{"compound": "KCdPO4", "space_group": "Cmcm", "method": "r2SCAN meta-GGA", "shortest P–O bond length [Å]": 1.53, "shortest Cd–O bond length [Å]": 2.19, "shortest K–O bond length [Å]": 2.59}
{"compound": "PbAl(OH)2F3", "space_group": "P-1", "method": "r2SCAN+rVV10", "C45 [GPa]": 7.1, "C46 [GPa]": 0.9, "C56 [GPa]": 1.9}